Computed values

At the AM05 level, ordered Hf0.5Zr0.5O2 [Pc, no. 7] shows an energy of mixing from HfO2 and ZrO2 in the Pca21 structure of 0.427 meV/atom.

According to revPBE0, ordered Hf0.75Zr0.25O2 [P1, no. 1] (remark: doubtful: it includes the strain energy of another functional's geometry) has an energy of mixing from HfO2 and ZrO2 in the Pca21 structure of 0.371 meV/atom.

At the revPBE0 level, ordered Hf0.25Zr0.75O2 [P1, no. 1] (remark: doubtful: it includes the strain energy of another functional's geometry) shows an energy of mixing from HfO2 and ZrO2 in the Pca21 structure of 0.366 meV/atom.